Computed values

When gaseous GeH4⁺ (doublet, rearranged, cation of: germane) is calculated with ωB97X-D3(BJ), the shortest d(Ge–H) is 1.535 angstrom.

We ran HSE06-D3(BJ)//r2SCAN+rVV10 on the reaction [CH3O3S]* + Ru(tmm)(CO)3 → [CH3O3S]Ru(tmm)(CO)2* + CO (Ru(tmm)(CO)3 = tricarbonyl(trimethylenemethane)ruthenium) at a full inhibitor layer of methanesulfonic acid (bound by MeSO3H + OH* → CH3SO3* + H2O; 0.7 per nm²) on methylated amorphous SiO$_2$ with 2.8 Si-CH$_3$/nm² and 1.4 OH/nm² (model of SiOCH) (slab cell with a surface area of 1.45 nm²) (remark: not checked against measurements; one patch of a glass that a learned potential made; the slab may have a lower form) and found that its adsorbed-product state energy with respect to the isolated reactants is 1.05 eV and its ΔE$_{rxn}$ (separated reactants → separated products) is 1.14 eV.

When gaseous BCl2(OtBu) (name: (tert-butoxy)dichloroborane) is calculated with ωB97M-V//ωB97X-D3(BJ), the contribution of chlorine 3p atomic orbitals to the molecular orbital that loses an electron on vertical ionization is 52 %, the contribution of carbon 2p atomic orbitals to the molecular orbital that loses an electron on vertical ionization is 22 %, the contribution of oxygen 2p atomic orbitals to the molecular orbital that loses an electron on vertical ionization is 19 %, the contribution of hydrogen 1s atomic orbitals to the molecular orbital that loses an electron on vertical ionization is 4 % and the RMS radius of the orbital vacated by vertical ionization is 2.3 angstrom.

When a Ga atom (neighbours O at 1.84, 1.85 and 1.87 Å; nearest metal Zn at 2.91 Å; 1.74 Å from the defect) with the most spin in its sphere at an O vacancy (charge +1; the missing O was bonded to 1 Ga and 3 Zn; nearest metals Ga at 1.7 Å, Zn at 1.9 Å, Zn at 2.5 Å, Zn at 2.7 Å and Ga at 3.2 Å) in gallium zinc oxide (amorphous, 1 Ga per 5 Zn) is calculated with DFT-r2SCAN (remark: a learned potential made the glass; this form is never the stable one in HSE06), the s-projected atomic spin population (PAW sphere) is 0.105 electrons, the p-orbital spin population in the atom's PAW sphere is 0.111 electrons and the d-orbital spin population in the atom's PAW sphere is 0.005 electrons.

When a single gas-phase pair of neutral Ne and Tc atoms (lowest electronic state found, relative to the separated-atom limit) is calculated with scalar-relativistic PBE0 (remark: not checked against measurements), the interaction potential at an internuclear distance of 1.8 Å is 2.730 eV, the interaction potential at an internuclear distance of 2 Å is 1.285 eV, the interaction potential at an internuclear distance of 2.2 Å is 0.643 eV, the interaction potential at an internuclear distance of 2.4 Å is 0.338 eV, the interaction potential at an internuclear distance of 2.6 Å is 0.183 eV and the interaction potential at an internuclear distance of 2.8 Å is 0.100 eV.

When wurtzite-type AlN with beryllium substituted on 16.7% and zirconium on 16.7% of the cation sites (fully relaxed Al$_{32}$Be$_8$Zr$_8$N$_{48}$ supercell, one special quasi-random structure) is calculated with DFT-r2SCAN (remark: the same calculation in r2SCAN+rVV10 missed its lab check), the ε$_∞$,⊥ is 5.04 and the electronic dielectric constant along [0001] is 5.23.

When the Σ59 [1$\bar{1}$0](553) STGB in FCC Al is calculated with RPBE (remark: the same calculation in r2SCAN missed its lab check), the grain boundary formation energy is 0.452 J/m2.

We ran scalar-relativistic PBE0 on a single gas-phase pair of neutral Ge and Ir atoms (lowest state found, impact parameter b = 0, vs. E$_{cm}$) (remark: not checked against measurements) and found that its internuclear separation at closest approach for E = 1000 eV is 0.670 angstrom and its internuclear separation at closest approach for E = 3000 eV is 0.4963 angstrom.